compound & theory & remark & n-type barrier height [eV] & p-type barrier height [eV] \\
\hline
Au/BeTe(110) interface & r2SCAN with HSE06 band edges & this method failed a lab check: a barrier's change between two contacts on one III–V crystal; this method failed a lab check: a barrier's change between two nitrides or other such compounds on Si or Ge & 1.67 & 0.743 \\
Cu/BAs(110) interface & r2SCAN with HSE06 band edges & this method failed a lab check: a barrier's change between two contacts on one III–V crystal; this method failed a lab check: a barrier's change between two nitrides or other such compounds on Si or Ge & 1.46 & 0.302 \\